{"compound": "clean W(110) compared with amorphous SiO2 with an OH density of 4.1 nm⁻²", "system": "initial uptake of HfCl4 after the inhibitor acetic acid (100 Pa; a layer with a one-molecule gap in each cell wherever it stays), P_prec = 10 Pa", "method": "transition-state theory on r2SCAN+rVV10 (no better than guessing on published processes)", "remark": "this method missed its lab check on sticking probabilities; first steps on ideal surfaces, not a film's selectivity; one patch of a glass that a learned potential made; the limits are for a further step that takes 1 s or no time; the slab has a lower form; this approach missed its lab check on selectivity; uptake on SiO2 may be too low; uptake on W(110) may be too low", "lower bound on log10(r_uptake on W(110) / r_uptake on SiO2) at 150 °C": -23.1, "lower bound on log10(r_uptake on W(110) / r_uptake on SiO2) at 250 °C": -22.0, "log10(uptake rate on W(110) / uptake rate on SiO2) at 150 °C, upper limit": -13.7, "log10(uptake rate on W(110) / uptake rate on SiO2) at 250 °C, upper limit": -11.9}